ScF3 (bulk) [Pm-3m], etch reaction ScF3(s) + PEt3(g) → ScF3(PEt3)(g) | ωB97M-V//r²SCAN+rVV10 (remark: only r2SCAN+rVV10 has a lab check's verdict) | overall reaction energy per atom removed: 2.37 eV
fluorinated β-Ga2O3(010), with 11.6 F per nm², reaction Ga* + 3 F* + 3 NH3(g) → Ga vacancy + Ga(NH2)3(g) + 3 HF(g) at a top Ga atom (originally bonded to 3 F and 2 O), 1.37 nm² cell | rev-vdW-DF2//r²SCAN+rVV10 (remark: r2SCAN+rVV10 missed its lab check on which materials etch; the surface is metastable, as it has a lower form) | overall reaction energy per atom removed: 5.33 eV
fluorinated (-111)-oriented slab of monoclinic ZrO2 with 18.0 × 10¹⁴ fluorine atoms per cm², reaction Zr* + 4 F* + 3 Zn(C2H5)2(g) → Zr vacancy + ZrF(C2H5)3(g) + 3 ZnF(C2H5)(g) at a top Zr atom (originally bonded to 6 F; already out on the surface, 6.4 Å from its lattice site), rebuilt surface, 1.33 nm² simulation cell | rev-vdW-DF2//r²SCAN+rVV10 (remark: r2SCAN+rVV10 missed its lab check on which materials etch; the last uptake includes an O atom's return to its site; the surface has many rebuilt forms, and lower ones may exist; the surface is metastable, as it has a lower form) | overall reaction energy per atom removed: 5.67 eV
HfF4(100) facet, reaction Hf* + 4 F* + 4 NH3(g) → Hf vacancy + Hf(NH2)4(g) + 4 HF(g) at a top Hf atom (originally bonded to 6 F), 1.52 nm² surface cell | rev-vdW-DF2//r²SCAN+rVV10 (remark: r2SCAN+rVV10 missed its lab check on which materials etch) | overall reaction energy per atom removed: 7.56 eV
CaF2(111), reaction Ca* + 2 F* + HI(g) → Ca vacancy + CaFI(g) + HF(g) at a top Ca atom (originally bonded to 7 F), 1.52 nm² cell | HSE06-D3(BJ)//r²SCAN+rVV10 (remark: r2SCAN+rVV10 missed its lab check on which materials etch) | overall reaction energy per atom removed: 5.97 eV
BaF2(111) facet, reaction Ba* + 2 F* + 2 CH3OH(g) → Ba vacancy + Ba(OCH3)2(g) + 2 HF(g) at a top Ba atom (originally bonded to 7 F), 1.48 nm² surface cell | r²SCAN+rVV10 (remark: this method missed its lab check on which materials etch) | overall reaction energy per atom removed: 7.51 eV
LiF(100), reaction Li* + F* + 2 THF(g) → Li vacancy + LiF(THF)2(g) at a top Li atom (originally bonded to 5 F), 1.18 nm² cell | r²SCAN+rVV10 (remark: not checked against measurements) | overall reaction energy per atom removed: 2.51 eV
Sc2O3 (bulk) [Ia-3], etch reaction 1/2 Sc2O3(s) + 3 CH3OH(g) → Sc(OCH3)3(g) + 1.5 H2O(g) | HSE06-D3(BJ)//r²SCAN+rVV10 (remark: only r2SCAN+rVV10 has a lab check's verdict) | overall reaction energy per atom removed: 2.90 eV